DFT results

Calculations on rhombohedral Sn2MgPb2S5 [R-3m] (on the lattice of Pb2CdSn2S5) with PET-OMat-S (machine-learned potential) yield a lowest optical phonon at the zone centre (negative if imaginary) of 17.18 cm⁻¹.
Calculations on tetragonal AlTa8 [I4/mmm] (-1% biaxial strain in the (001) plane) with PET-OMAD-S (machine-learned potential) yield a lowest optical phonon at the zone centre (negative if imaginary) of 63.52 cm⁻¹.
With hybrid DFT (HSE06), we obtain for trigonal PbSi4C4Sn [P3m1] a lowest optical phonon at the zone centre (negative if imaginary) of 25.79 cm⁻¹.
With PET-OMat-S (machine-learned potential), we obtain for triclinic Sc2MgSe2Te2 [P1] a lowest optical phonon at the zone centre (negative if imaginary) of 47.47 cm⁻¹.
Calculations on rhombohedral AlRbC2O6 [R-3] with PET-OMat-S (machine-learned potential) yield a lowest optical phonon at the zone centre (negative if imaginary) of 86.56 cm⁻¹, a mean lattice thermal conductivity at 300 K of 3.556 W/(m K), a lattice thermal conductivity across the c axis at 300 K of 4.514 W/(m K), a lattice thermal conductivity along the c axis at 300 K of 1.639 W/(m K) and a mean lattice thermal conductivity at 300 K with a single isotope of each element of 3.573 W/(m K).
With DFT (r2SCAN), we obtain for orthorhombic Pd2Nb [Immm] a lowest optical phonon at the zone centre (negative if imaginary) of 133.6 cm⁻¹, an electron-phonon coupling constant λ of 0.394 and an electrons' mean free path at 300 K of 8.046 nm.
Calculations on HfPb2SiO8 [I-4m2] with DFT (PBEsol) yield a lowest optical phonon at the zone centre (negative if imaginary) of 44.31 cm⁻¹.
With DFT (r2SCAN), we obtain for orthorhombic SnSi2O6 [Ima2] a lowest optical phonon at the zone centre (negative if imaginary) of -62.40 cm⁻¹.
With DFT (PBEsol), we obtain for reidite-type HfSiO4 (+2.4% biaxial strain in the (110) plane, other dimensions held) a lowest optical phonon at the zone centre (negative if imaginary) of 129.9 cm⁻¹, a mean electronic relative permittivity of 4.398 and a long-wavelength refractive index (mean over directions) of 2.097. In experiments on unstrained HfSiO4 (phase not stated), the electronic permittivity is 3.8.
With r2SCAN+D3(BJ), we obtain for dehydroxylated pyrophyllite (Al2Si4O11) [P-1] a lowest optical phonon at the zone centre (negative if imaginary) of 80.76 cm⁻¹.
With DFT (r2SCAN), we obtain for triclinic Al2BeTe3Se [P1] (+3% uniaxial strain along [100], other dimensions held) a lowest optical phonon at the zone centre (negative if imaginary) of 77.63 cm⁻¹, a mean electronic relative permittivity of 6.660 and a long-wavelength refractive index (mean over directions) of 2.581.
Calculations on orthorhombic Al3Ni [Pmmm] with EAM (force field) (remark: doubtful: it relaxed to a cell whose proportions differ from the given one's by over 8%) yield a lowest optical phonon at the zone centre (negative if imaginary) of 114.0 cm⁻¹.
Calculations on rhombohedral Au3Cs3P2 [R-3m] (+2.25% uniaxial strain along [11-20]) with DFT (r2SCAN) yield a lowest optical phonon at the zone centre (negative if imaginary) of 30.49 cm⁻¹.
With DFT (PBEsol), we obtain for tetragonal Ag2MgGeSe4 [I-4] (-0.8% uniaxial strain along [100]) a lowest optical phonon at the zone centre (negative if imaginary) of 18.74 cm⁻¹.
With DFT (r2SCAN), we obtain for orthorhombic AlIn3As2Sb2 [Cmm2] a lowest optical phonon at the zone centre (negative if imaginary) of 45.83 cm⁻¹.
Calculations on Cd3Hg2S5 [I-4m2] with DFT (PBEsol) yield a lowest optical phonon at the zone centre (negative if imaginary) of 25.83 cm⁻¹, a mean lattice thermal conductivity at 300 K of 2.083 W/(m K), a lattice thermal conductivity across the c axis at 300 K of 2.411 W/(m K) and a mean lattice thermal conductivity at 300 K with a single isotope of each element of 2.111 W/(m K).
With MACE-MPA-0 (machine-learned potential), we obtain for tetragonal AlCoMn [P4/nmm] a lowest optical phonon at the zone centre (negative if imaginary) of 134.9 cm⁻¹.
With rVV10, we obtain for rhombohedral GeSe2 [R-3m] (on the lattice of HfSe2) a lowest optical phonon at the zone centre (negative if imaginary) of 80.25 cm⁻¹.
With HISS, we obtain for tetragonal Ru2LaGeAs [I4mm] a lowest optical phonon at the zone centre (negative if imaginary) of 118.2 cm⁻¹.
With EAM (force field), we obtain for orthorhombic Mo5Ta3 [Cmmm] a lowest optical phonon at the zone centre (negative if imaginary) of 99.73 cm⁻¹.
With DFT (PBEsol), we obtain for rhombohedral CuGeSbTe [R3m] (+3.6% shear strain between [0001] and [11-20]) a lowest optical phonon at the zone centre (negative if imaginary) of 38.32 cm⁻¹.
Calculations on trigonal AlSiCN [P3m1] (-2.4% biaxial strain in the (0001) plane) with DFT (PBEsol) yield a lowest optical phonon at the zone centre (negative if imaginary) of 236.7 cm⁻¹, a mean electronic relative permittivity of 5.794, a long-wavelength refractive index (mean over directions) of 2.407 and a birefringence (extraordinary less ordinary index) of 0.032.
With SevenNet-l3i5 (machine-learned potential), we obtain for Cd2Sn2AsSb3 [C2] (+3% uniaxial strain along [100], other dimensions held) a lowest optical phonon at the zone centre (negative if imaginary) of 32.63 cm⁻¹.
Calculations on tetragonal Mg4SeTe3 [I-42m] (-1.6% biaxial strain in the (001) plane) with DFT (PBEsol) yield a lowest optical phonon at the zone centre (negative if imaginary) of 51.67 cm⁻¹, a mean electronic relative permittivity of 5.446, a long-wavelength refractive index (mean over directions) of 2.334 and a birefringence (extraordinary less ordinary index) of 0.014.
With MACE-MPA-0 (machine-learned potential), we obtain for cubic Ru3Nb [Pm-3m] (on the lattice of NbNi3) a lowest optical phonon at the zone centre (negative if imaginary) of 186.6 cm⁻¹.
Calculations on tetragonal PtWV6 [I4/mmm] with DFT (r2SCAN) yield a lowest optical phonon at the zone centre (negative if imaginary) of 141.2 cm⁻¹.
Calculations on tetragonal GaAg2Y3 [P4/mmm] with HSE12s yield a lowest optical phonon at the zone centre (negative if imaginary) of 67.85 cm⁻¹.
With SevenNet-0 (machine-learned potential), we obtain for rhombohedral Zn2HgCdO4 [R3m] a lowest optical phonon at the zone centre (negative if imaginary) of 14.08 cm⁻¹.
Calculations on rhombohedral YAgSSe [R3m] with HISS yield a lowest optical phonon at the zone centre (negative if imaginary) of 37.31 cm⁻¹.
With DFT (PBEsol), we obtain for ScTaO4 [I-4m2] (-0.75% uniaxial strain along [001]) a lowest optical phonon at the zone centre (negative if imaginary) of 106.8 cm⁻¹, a mean lattice thermal conductivity at 300 K of 12.87 W/(m K), a lattice thermal conductivity across the c axis at 300 K of 17.12 W/(m K), a lattice thermal conductivity along the c axis at 300 K of 4.351 W/(m K) and a mean lattice thermal conductivity at 300 K with a single isotope of each element of 12.87 W/(m K).
Calculations on Ga2AlNP2 [Imm2] with N12 yield a lowest optical phonon at the zone centre (negative if imaginary) of 113.5 cm⁻¹.
Calculations on Sb3ScSe2S2Te2 [Cm] with PET-OMat-S+D3(BJ) (machine-learned potential) yield a lowest optical phonon at the zone centre (negative if imaginary) of 41.61 cm⁻¹.